First-principles data

Calculations on In2ZrBr6 (P4/mnc, tetragonal) with r2SCAN+rVV10 and r2SCAN yield a wavenumber of the most intense infrared band of 226 cm^-1, a highest infrared intensity among the vibrational modes of 643 km/mol, a sum of IR intensities of 1497 km/mol and a max. polar LO freq. of 255 cm^-1.
With DFT (r2SCAN), we obtain for B-V2O5 (C2/c, monoclinic) a wavenumber of the most intense infrared band of 146 cm^-1, a highest infrared intensity among the vibrational modes of 6422 km/mol, a sum of IR intensities of 17462 km/mol and a max. polar LO freq. of 1008 cm^-1.
Calculations on Rb2Ti6O13 (C2/m, monoclinic) with DFT (r2SCAN) yield a wavenumber of the most intense infrared band of 410 cm^-1, a highest infrared intensity among the vibrational modes of 6254 km/mol, a sum of IR intensities of 37558 km/mol and a max. polar LO freq. of 934 cm^-1.
With DFT (r2SCAN), we obtain for KLi2As (Pmmn, orthorhombic) a wavenumber of the most intense infrared band of 315 cm^-1, a highest infrared intensity among the vibrational modes of 336 km/mol, a sum of IR intensities of 858 km/mol and a max. polar LO freq. of 455 cm^-1.
With r2SCAN+U+rVV10 and HSE06, we obtain for 1T-VCl2 a wavenumber of the most intense infrared band of 275 cm^-1, a highest infrared intensity among the vibrational modes of 262 km/mol, a sum of IR intensities of 299 km/mol and a max. polar LO freq. of 329 cm^-1.
Calculations on AgMg2GaS4 (I-42m, tetragonal) with DFT (r2SCAN) yield a wavenumber of the most intense infrared band of 343 cm^-1, a highest infrared intensity among the vibrational modes of 1144 km/mol, a sum of IR intensities of 2609 km/mol and a max. polar LO freq. of 410 cm^-1.
Calculations on Na2H4Te2O7 (P-1) with DFT (r2SCAN) yield a wavenumber of the most intense infrared band of 3387 cm^-1, a highest infrared intensity among the vibrational modes of 3623 km/mol, a sum of IR intensities of 12747 km/mol and a max. polar LO freq. of 3445 cm^-1.
Calculations on AgCO2 (P21/c) with DFT (r2SCAN) yield a wavenumber of the most intense infrared band of 1576 cm^-1, a highest infrared intensity among the vibrational modes of 1111 km/mol, a sum of IR intensities of 1721 km/mol and a max. polar LO freq. of 1665 cm^-1.
Calculations on La2CF2 (P-3m1, trigonal) with DFT (r2SCAN) yield a wavenumber of the most intense infrared band of 123 cm^-1, a highest infrared intensity among the vibrational modes of 5335 km/mol, a sum of IR intensities of 6706 km/mol and a max. polar LO freq. of 503 cm^-1.
Calculations on Ca4PrO(BO3)3 (Cm, monoclinic) with DFT (r2SCAN) yield a wavenumber of the most intense infrared band of 1250 cm^-1, a highest infrared intensity among the vibrational modes of 3070 km/mol, a sum of IR intensities of 13521 km/mol and a max. polar LO freq. of 1357 cm^-1.
Calculations on SrB5O7F3 (Cmc21, orthorhombic) with DFT (r2SCAN) yield a wavenumber of the most intense infrared band of 1023 cm^-1, a highest infrared intensity among the vibrational modes of 1878 km/mol, a sum of IR intensities of 12546 km/mol and a max. polar LO freq. of 1492 cm^-1.
Calculations on Mg3BN3 (P63/m, hexagonal) with DFT (r2SCAN) yield a wavenumber of the most intense infrared band of 1002 cm^-1, a highest infrared intensity among the vibrational modes of 2806 km/mol, a sum of IR intensities of 6594 km/mol and a max. polar LO freq. of 1115 cm^-1.
Calculations on Ba2ZrF8 (Pnma, orthorhombic) with DFT (r2SCAN) yield a wavenumber of the most intense infrared band of 450 cm^-1, a highest infrared intensity among the vibrational modes of 461 km/mol, a sum of IR intensities of 2949 km/mol and a max. polar LO freq. of 532 cm^-1.
Calculations on La2O2(CN2) (P-3m1, trigonal) with DFT (r2SCAN) yield a wavenumber of the most intense infrared band of 2095 cm^-1, a highest infrared intensity among the vibrational modes of 4316 km/mol, a sum of IR intensities of 8687 km/mol and a max. polar LO freq. of 2190 cm^-1.
With r2SCAN+U and HSE06, we obtain for Sr4Mn3O10 (Cmce, orthorhombic) a wavenumber of the most intense infrared band of 375 cm^-1, a highest infrared intensity among the vibrational modes of 2047 km/mol, a sum of IR intensities of 15375 km/mol and a max. polar LO freq. of 848 cm^-1.
With r2SCAN+U and HSE06, we obtain for Mg2MnVO6 (P1, triclinic) a wavenumber of the most intense infrared band of 534 cm^-1, a highest infrared intensity among the vibrational modes of 1090 km/mol, a sum of IR intensities of 12544 km/mol and a max. polar LO freq. of 823 cm^-1.